Simulation summary

r2SCANh run on Tb2HgO4 [C2/m, No. 12] finished: static dielectric constant = 12.6
a learned potential, harmonic, on a structure that the potential relaxed and DFT didn't run on potassium lithium sulphate [Pna2_1, No. 33] finished: lowest optical phonon at Γ (negative if imaginary) by a learned potential = 34 cm⁻¹, highest phonon at Γ without the LO shift by a learned potential = 1223 cm⁻¹, lowest phonon among the waves that double the cell (negative if imaginary) by a learned potential = 36 cm⁻¹, most imaginary phonon (negative, or 0 if there is none) by a learned potential = 0 cm⁻¹, top of the phonon spectrum by a learned potential = 1250 cm⁻¹, mean phonon frequency by a learned potential = 470 cm⁻¹
HSEsol run on Ba2SbCl [R-3m, No. 166] finished: theoretical least direct gap = 1.49 eV, theoretical band gap with spin-orbit coupling = 1.19 eV, density = 4.63 g/cm³, energy above competing phases = 75 meV/atom
r2SCANh, of the electrons alone, at long wavelengths run on K4NaNb5O15 [Pm, No. 6] finished: birefringence = 0.159, refractive index = 2.139
DFT (r2SCAN) run on MoPt2 [Immm, No. 71] finished: magnetic moment = 0.00 μB/atom
r2SCAN+U run on Ga2VO4 [Imma, No. 74] finished: largest atomic moment = 2.15 μB, magnetisation = 0.00 T, size of the spin polarisation at Fermi level = 0.00 %, lead of parallel spins over the best other order = -119 meV per magnetic atom
DFT (r2SCAN) run on Er2CuCd [Fm-3m] finished: volume = 22.5 Å³/atom
DFT (r2SCAN) run on (110)-oriented Dy3GaO6 surface [Cmc2_1, No. 36] finished: surface energy = 1.15 J/m2
hybrid DFT (HSE06) run on LiSr3Ti5Ta3O21 [Cmc2_1, No. 36] finished: theoretical least direct gap = 4.00 eV
r2SCAN+rVV10 run on NaSr3TaO6 [R-3c, No. 167] finished: volume = 14.4 Å³/atom
r2SCAN, with HSE06's ε∞ run on CaFeOSe [Pnma, No. 62] finished: static dielectric constant = 10.1
r2SCAN+rVV10 run on MoTe2 [P21/m] finished: shear modulus = 17 GPa, Young's modulus = 45 GPa
Ziman's formula (on r2SCAN's electron-phonon coupling, with PBEsol's spin-orbit correction) run on NiHf2N2 [I4/mmm, No. 139] finished: rise of the phonon-limited resistivity with temperature at 300 K in r2SCAN, with any correction for spin-orbit coupling = 0.408 % per K
DFT (r2SCAN) run on BaY2Si3O10 [P2_1/m, No. 11] finished: bulk modulus = 100 GPa
r2SCAN+rVV10 run on SrCaF4 [Cmc2_1, No. 36] finished: formation energy = -4.17 eV/atom
Meep, on r2SCAN+U with the gap of HSE06 run on ScWO4 [P2/c, No. 13] finished: wire-grid extinction ratio at 248 nm = 21.6 dB, wire-grid transmittance at 248 nm = 49 %
r2SCAN+rVV10 run on (001)-oriented Ca3Ga2P4 surface [C2/c, No. 15] finished: surface energy = 0.85 J/m2
phonons at Γ and the response to a field (r2SCAN) run on Sr3AsP2 [P-62m, No. 189] finished: static permittivity, as AMSET was given it = 11.5, polar phonon's effective energy = 27 meV
DFT (r2SCAN) run on VFe14Al [Cmmm], (101) surface finished: surface energy = 2.61 J/m2
r2SCAN, quasi-harmonic to first order run on Y2MgTe4 [Fd-3m] finished: mean linear thermal expansion at 300 K by r2SCAN = 7.7 10⁻⁶/K, mean linear thermal expansion from 300 to 1000 K by r2SCAN = 8.1 10⁻⁶/K, mean Grüneisen parameter at 300 K by r2SCAN = 0.87, thermal pressure coefficient at 300 K by r2SCAN = 0.99 MPa/K
DFT (PBEsol) run on D03-ordered Fe3Co finished: mean spin polarisation of a current that phonons alone scatter = 75 %, largest spin polarisation along any direction of a current that phonons alone scatter = 75 %, size of the mean spin polarisation of a current that phonons alone scatter = 75 %, phonon-limited resistivity at 300 K along the best direction = 5.67 μΩ cm
DFT (r2SCAN) run on (111)-oriented Nb3Rh7 surface [Cmmm, No. 65] finished: surface energy = 2.64 J/m2
hybrid DFT (HSE06) run on MgZn2P2 [P-3m1, No. 164] finished: theoretical least direct gap = 2.20 eV
DFT (r2SCAN) run on Sc2WO6 [P4_2/mnm, No. 136] finished: volume = 11.7 Å³/atom